First-principles data

Compound, Space group, System, Functional, Remark, Net magnetic moment [μB/atom]
Al₂FeV₃C₂, P3m1, -, PBEsol, -, 0.22
HfCo₂NiO₆, R3, -, HISS, -, 0.20
Co₃FeTi₄, I4/mmm, "I4/mmm ordering, 42% unlike pairs", PBEsol, -, 0.26
Fe6Ga2N, P4/mmm, +2.4% biaxial strain in the (001) plane, PBEsol+SOC, -, 1.04
VS3, P-1, -, LDA, -, 0.00
FeGe₂SeTe₂, Immm, -, optB88-vdW, not the ground state, 0.63
Fe₆BN₂, P3̄1m, external pressure of 15 GPa, vdW-DF-cx, -, 0.93
Na2RuBr6, R-3, on the lattice of Ag2RuBr6, HSE06, -, 0.22